Q: What does r2SCAN+rVV10 give for the etch step (*O)2SiF2 + HF(g) + NH3(g) → (*O)SiF3 + *OH + NH3(g) (HF breaking the Si-O back bond, with NH3 as the proton's relay; once the site has reacted with 1 HF) on amorphous SiO2 surface with 1.4 free OH/nm² (at the Si that starts bonded to F at 1.58, F at 1.58, O at 1.59 and O at 1.61 Å, whose 1.59 Å bond breaks, 1.45 nm² cell) (remark: one patch of a glass that a learned potential made; one site of one small amorphous model; other bonds change too; the product has a lower form; the surface is metastable, as it has a lower form)?
A: The vacuum-referenced energy of the slab's highest occupied state after reaction and desorption of any volatile product is -7.76 eV, the E_LUMO of the reacted slab (E_vac = 0, any gas product removed) is -2.14 eV and the outward surface dipole change per cell from before to after the step, with any gas-phase product removed is -0.09 e Å.